DFT results

| Crystal | Space group | Method | Remark | Mixing energy relative to CaF$_2$ and CaCl$_2$ in the Pnma structure [meV/atom] |
|---|---|---|---|---|
| Ca2Cl3F | Pmn21 | r²SCAN | doubtful: the cell and its end members may not have kept one structure | 19.44 |